| compound | system | theory | remark | result |
|---|---|---|---|---|
| hydroxylated α-Al$_{2}$O$_{3}$(0001) termination with 15.3 μ-OH/nm² | Al atom (bonded to 2 C and Cl, and to O of the surface) of intact adsorbed AlMe2Cl, coverage 0.73 per nm² | r2SCAN+rVV10 | - | min. Al-C bond distance 1.97 Å; max. Al-C bond distance 1.98 Å; interatomic distance between bonded Al and Cl atoms 2.23 Å; length of the Al-O bond to the substrate 1.90 Å; height h above the top non-H atom of the adsorbate-free slab 2.0 Å |
| a-Si$_{3}$N$_{4}$ with 4.3 NH$_{2}$ sites and 4.3 NH sites per nm² of surface | Al atom (bonded to 3 C, and to N of the surface) of intact adsorbed AlEt3, coverage 0.86 per nm² | r2SCAN+rVV10 | one small patch, and a learned potential made the glass; the surface is metastable, as it has a lower form | min. Al-C bond distance 1.99 Å; max. Al-C bond distance 2.01 Å; length of the Al-N bond to the substrate 2.01 Å; height h above the top non-H atom of the adsorbate-free slab 0.9 Å |
| SiO$_{2}$(101) (α-cristobalite, single SiOH: 4.9 nm⁻²) | Al atom (bonded to 4 C) of intact adsorbed Al2Me6, coverage 0.61 per nm² | r2SCAN+rVV10 | partly dissociated, with a bond stretched by over 18% | min. Al-C bond distance 1.96 Å; max. Al-C bond distance 2.36 Å; height h above the top non-H atom of the adsorbate-free slab 2.9 Å |